First-principles data

LuFe6GaGe5 (P-6m2) / PBE / formation energy -0.3 eV per atom
orthorhombic ReMoW2Te8 (Pmm2, No. 25) / LAK (remark: doubtful: it includes the strain energy of another functional's geometry) / formation energy 0.0 eV per atom
orthorhombic CdTi2Si (Pmmm, No. 47) / r2SCAN / formation energy -0.3 eV per atom
ScSb3Se2Te4 (R3m) / PET-OMat-S+D3(BJ) (machine-learned potential) / formation energy -0.4 eV per atom
B2 PdCa / PET-MAD-S 1.6 (machine-learned potential) / formation energy -0.7 eV per atom
tetragonal Ca3BN3 (P4/mmm, No. 123) / PBEsol / formation energy -1.2 eV per atom
tetragonal BiAgK2Sb2 (P-4m2, No. 115) / PBEsol / formation energy -0.2 eV per atom
tetragonal Hf2GeSiO8 (I-4m2, No. 119) / PBEsol / formation energy -3.0 eV per atom
tetragonal ScKF4 (I-4m2, No. 119) / PBEsol / formation energy -3.4 eV per atom
orthorhombic GaIn2N2As (Imm2, No. 44) / PBEsol / formation energy -0.1 eV per atom
orthorhombic SnTiPb2O6 (Amm2, No. 38) / optB86b-vdW (remark: doubtful: it includes the strain energy of another functional's geometry) / formation energy -2.1 eV per atom
TaVN2 (P-6m2) / PBE / formation energy -1.1 eV per atom